Simulation summary

compound  symmetry  method  result
rhombohedral CaCu3GeTc3O12  R-3  r²SCAN+U  magnetisation with spins free to turn 0.06 T; net moment per magnetic atom with spins free to turn 0.17 μB
monoclinic FeO(OH)  Cm  r²SCAN+U+rVV10  magnetisation with spins free to turn 0.00 T; net moment per magnetic atom with spins free to turn 0.00 μB
hexagonal TlFeO3  P63/mmc  r²SCAN+rVV10  magnetisation with spins free to turn 0.00 T; net moment per magnetic atom with spins free to turn 0.00 μB
rhombohedral Ba2NiSbO6  R-3m  r2SCAN  magnetisation with spins free to turn 0.00 T; lead of the lowest order, collinear or not, over parallel spins 17 meV per magnetic atom
hexagonal Cu5FeSc4Ga2O13  P-6m2  r²SCAN+U  magnetisation with spins free to turn 0.00 T; net moment per magnetic atom with spins free to turn 0.00 μB
Zn2NiO3  P-3m1  r²SCAN+U  magnetisation with spins free to turn 0.00 T; lead of the lowest order, collinear or not, over parallel spins 2 meV per magnetic atom
rhombohedral Ag5Fe3F14  R-3m  r2SCAN  magnetisation with spins free to turn 0.00 T; net moment per magnetic atom with spins free to turn 0.00 μB
cubic Mn2CuAl  Fm-3m  r2SCAN  magnetisation with spins free to turn 1.01 T; lead of the lowest order, collinear or not, over parallel spins 90 meV per magnetic atom